Computed values

r2SCAN meta-GGA gives Ag2 F8 Hg1 Ir1 (space group P2/m) a mean Ag Bader volume of 19.4 Å³, a mean Hg Bader volume of 20.9 Å³, a mean Ir Bader volume of 12.4 Å³ and a mean F Bader volume of 13.8 Å³.
r²SCAN+SOC gives Ca1 Cu2 S4 Si1 (space group I-42m) a spin-orbit-induced spin splitting in the valence band of 5 meV, a valence-band spin-splitting coefficient α of 0.16 eV Å and a conduction-band spin splitting Δc of 0.00 meV.